According to r2SCAN+rVV10, rhombohedral Sc3Te4 in R3m has a permittivity at 633 nm (ε1) of 11 and a permittivity at 633 nm (ε2) of 7.0.
According to DFT (r2SCAN), ZrRuPt2 in P4/mmm has a permittivity at 633 nm (ε1) of 12 and a permittivity at 633 nm (ε2) of 20.